alpha-aluminum(III) oxide (space group R-3c, rhombohedral), Ir_i defect, net spin 0 μB at charge +3 and 1 μB at charge +2, in a metastable form at charge +2; DFT-HSE06 (remark: the same atoms are lower as another defect; such values missed their lab check); PL band width W(0 K) for hole capture by the +2 state: 0.80 eV
gas-phase dissociation ZrCpF → ZrCp + F; B2GP-PLYP-D3(BJ)//ωB97X-D3(BJ) (remark: not checked against measurements; a ground state's spin is unsure); dissociation energy at 0 K: 7.04 eV
the aqueous oxidation of the Si-H bond of Si(OH)2F-H by peracetic acid, 3 further explicit waters, etchant at 1 mol/L, multistep oxidation; PBE0-D3(BJ)/SMD//B3LYP-D4 (remark: this method missed its lab check; the change with temperature is unreliable); per-bond log10 TST rate (rate in s⁻¹) for 1 M etchant at T = 80 °C: 0.7
4H-carborundum, (P_Si + O_C) complex, 4H polytype, charge +2, spin 1/2, on the hexagonal site of C and the quasi-cubic site of Si, about Cs symmetry, nucleus: Si with 4 C at 1.86 to 1.91 Å, 2.9 Å from the atom with the most spin, mean of 2 alike; DFT-HSE06; site spin magnetisation (Voronoi-cell integration): 0.028 electrons; net s-electron spin within the atom's projector augmented-wave sphere: 0.004 electrons; net p-electron spin within the atom's projector augmented-wave sphere: 0.010 electrons; d-orbital spin population in the atom's PAW sphere: 0.005 electrons
gas-phase reaction Rh(thd)(C2H4)2 → Rh(C2H4)2 + thd, thd: 2,2,6,6-tetramethyl-3,5-heptanedionato; r2SCAN-D4//PBE0-D3(BJ) (remark: not checked against measurements); bond dissociation energy at 298 K (as an enthalpy): 384.1 kJ/mol
a-InGaZnO4 cooled at a rate of 3 × 10¹² K/s, O atom (bonded to 1 In, 1 Ga and 2 Zn; 3.79 Å from the defect) at an O vacancy (charge +2; the missing O was bonded to 1 In, 1 Ga and 2 Zn; nearest metals Zn at 2.1 Å, Zn at 2.3 Å, In at 2.5 Å, Zn at 3.0 Å and Ga at 3.1 Å); LAK on r2SCAN geometries (remark: such values missed their lab check; a learned potential made the glass; includes a lasting rearrangement of the glass); nuclear quadrupole coupling constant C_Q of ¹⁷O: 3.26 MHz
conversion of adsorbed Al(CH3)2 and adsorbed ScBr3 into adsorbed Al(CH3)2Br and adsorbed ScBr2 on Al/Sc-terminated Al3Sc(111); RPBE//rev-vdW-DF2 (remark: the saddle is only one stage's, and another may be higher; a lower path, on which other bonds change too, may exist; DFT didn't follow the whole path); activation energy Ea (reference: reactants adsorbed separately): 1.22 eV
indium gallium oxide (amorphous, 3 In per 1 Ga), O atom (bonded to 4 In; 3.79 Å from the defect) at an O vacancy holding one H (charge +1; as H on metal; the missing O was bonded to 3 In and 1 Ga; nearest metals In at 2.1 Å, In at 2.4 Å, In at 2.5 Å, Ga at 3.2 Å and Ga at 3.4 Å); HSE06 on r2SCAN geometries (remark: such values missed their lab check; a learned potential made the glass; includes a lasting rearrangement of the glass); nuclear quadrupole coupling constant C_Q of ¹⁷O: -2.72 MHz
rutile tin(IV) oxide (space group P4_2/mnm, tetragonal), Hf_Sn defect, neutral, averaged over directions; r2SCAN + T-matrix and Boltzmann transport (remark: this method missed its lab check); threshold defect concentration (10% decrease in lattice thermal conductivity κ_lat, 300 K): 4.2e+19 cm^-3; threshold defect concentration (50% decrease in lattice thermal conductivity κ_lat, 300 K): 8.4e+20 cm^-3
outdiffusion of nitrogen at the NiSi2(111) surface with Si termination, 2.0 N atoms/nm², from its most stable site up to 2.58 Å deep to that on the surface; RPBE on rescaled rev-vdW-DF2 geometries (remark: not checked against measurements; a whole plane shifted sideways, so it may depend on the slab's size); ZPE-uncorrected overall barrier: 0.75 eV
amorphous In-Ga-Zn oxide (In:Ga:Zn = 1:1:2), In atom (neighbours O at 2.09, 2.14, 2.14, 2.14, 2.27 and 2.59 Å; nearest metal In at 3.03 Å; 3.8 Å from the defect) at an O vacancy (charge +1; the missing O was bonded to 1 In, 1 Ga and 2 Zn; nearest metals Zn at 1.8 Å, Zn at 2.1 Å, In at 2.1 Å, Ga at 2.4 Å and Zn at 3.5 Å); HSE06 on r2SCAN geometries (remark: a learned potential made the glass; it may ionize in a larger cell; this form is never the stable one in HSE06); s-channel spin population in the atom's projector augmented-wave sphere: 0.003 electrons; α minus β p-electron population in the atom's PAW sphere: 0.000 electrons; d-projected spin population within the atomic PAW sphere: 0.000 electrons
MeCpH adsorbed on α-cristobalite SiO2(101) with 4.9 single silanols per nm², coverage 0.61 per nm², intact; r2SCAN+rVV10 (remark: this method missed its lab check); E_slab+ads − E_slab − E_ads,free: -0.66 eV
Y-substituted wurtzite GaN (33.3% cation-site substitution), stress-free, one quasi-random Ga32Y16N48 cell; r2SCAN+rVV10 (remark: not checked against measurements); static dielectric constant in the c-plane, strain-clamped: 11.60; ε33^S (static): 15.05
Li-Si co-doped wurtzite AlN with 12.5% Li and 25% Si on the cation sites, stress-free, one quasi-random Al30Si12Li6N48 cell, single domain; DFT-PBEsol (remark: the same calculation in r2SCAN+rVV10 missed its lab check); piezoelectric strain coefficient d33: 7.0 pm/V; piezoelectric strain coefficient d31: -2.8 pm/V; piezoelectric strain coefficient d15: -2.8 pm/V; d33,f (clamped film, along c): 5.27 pm/V
amorphous In-Ga-Zn oxide (In:Ga:Zn = 1:2:1), O atom (bonded to 1 In, 2 Ga and 1 Zn; 2.41 Å from the defect) at interstitial H (charge -1; as H on metal; nearest metals Ga at 1.7 Å, In at 2.1 Å, In at 2.4 Å, Zn at 2.8 Å and In at 3.0 Å); DFT-r2SCAN (remark: such values missed their lab check; a learned potential made the glass; usually not the lowest form at this charge; includes a lasting rearrangement of the glass); nuclear quadrupole coupling constant C_Q of ¹⁷O: -2.94 MHz; electric-field-gradient (EFG) asymmetry η: 0.71
Ge dangling bond (backed by two Si and one Ge) with added H near the interface of SiO2 on relaxed Si0.25Ge0.75(001), 0.9 Å into the Si0.25Ge0.75 from interface 1; DFT-HSE06 (remark: one site in one model; a lower structure may be missing; this method missed its lab check); binding energy Eb referenced to an isolated H atom, positive for a bound state, with the defect charge unchanged at 0: 3.25 eV; Eb vs. free H atom (EF = EV of Si0.25Ge0.75, positive when bound): 3.25 eV; hydrogen binding energy referenced to the isolated atom (Fermi energy at the center of the Si0.25Ge0.75 bandgap, positive if favorable): 3.05 eV; hydrogen binding energy referenced to the isolated atom in the n-type limit (Fermi energy at the CBM of Si0.25Ge0.75, positive if favorable): 2.64 eV
otherwise H-covered Si(001) with a (2×1) reconstruction, reaction H* + Br* → HBr(g) (recombinative desorption) at neighbouring atoms of two dimers in one row (Si-H and Ge-Br), 2.36 nm² cell; r2SCAN+rVV10; change in the reaction energy on including ZPE, with the products fully separated: -0.08 eV
β-trisilicon tetranitride, Si_N defect, on the N site with 3 Si neighbours at a mean 1.73 Å, net spin 1 μB at charge +2 and 0 μB at charge +1; DFT-r2SCAN (remark: one charge would lose its carrier to a band; from an extrapolated curve; such barriers missed their lab check, and real ones can be far lower); Marcus hole-capture barrier, q = +1: 0.31 eV
bare TiN(100) surface, MoO2Cl2 adsorbed on a full inhibitor layer of 3-hexyne (bound by hexyne → C6H9* + ½ H2; 2.8 per nm²), less one molecule per cell,, 1.78 nm² cell; rev-vdW-DF2//r2SCAN+rVV10 (remark: not checked against measurements; its electronic state is in doubt); molecular adsorption energy, E(surface + molecule) − E(surface) − E(molecule): -3.55 eV
amorphous InGaZnO_x (In/Ga/Zn molar ratio 1/3/2), O atom (bonded to 2 Ga and 2 Zn at 1.90 to 2.03 Å), defect-free, quenched sample 7; HSE06 on r2SCAN geometries (remark: such values missed their lab check; a learned potential made the glass); nuclear quadrupole coupling constant C_Q of ¹⁷O: -2.12 MHz
Sr-site-substituted SrTiO3 in the perovskite structure (4 Ca per 8 f.u.), one quasi-random cell, (110) film at -2% biaxial strain, space group Pm; r2SCAN+rVV10 (remark: not checked against measurements; for one orientation of the dopants); average biaxial stress (+ tensile, − compressive): -7.1 GPa
GaN capped with Si3N4 on its polar surfaces, N atom (bonded to 3 Si at 1.74 to 1.78 Å; 2.9 Å from the defect's centre; 4.2 Å into the amorphous Si3N4 from the interface at the Ga face (0001) of GaN) at an N vacancy (charge 0; spin moment 1 μB; 5.1 Å into the amorphous Si3N4 from the interface at the Ga face (0001) of GaN) in a stack; r2SCAN ΔSCF on HSE06 geometries (remark: atoms' shifts narrowly missed their lab check; one small model of the interface; the mean of any spin-split line; includes a wider rearrangement of the stack; atoms move off their sites); EB(N 1s, with defect) − EB(N 1s, same atom without defect): 0.02 eV
interstitial O in amorphous In-Ga-Zn oxide (In:Ga:Zn = 3:2:1), at a site where it rests at charge 0 as a peroxide ion, with O bonded to Ga at 1.93 Å, In at 2.28 Å, and O bonded to In at 2.25 Å; HSE06 (relaxed in HSE06) (remark: a learned potential made the glass; not checked against measurements, and a related check on crystals missed; one site in one model; includes a lasting rearrangement of the glass); (0/2−) level relative to the valence band maximum: 1.81 eV
SiFI3 surface species on a CoSi2(111) slab with silicon termination; r2SCAN+rVV10//rev-vdW-DF2 (remark: the same calculation in rev-vdW-DF2 missed its lab check); chemisorption or physisorption energy (negative if bound): -0.66 eV; formation energy (gas-phase reference states: HF, SiH4, HI, H2): -3.99 eV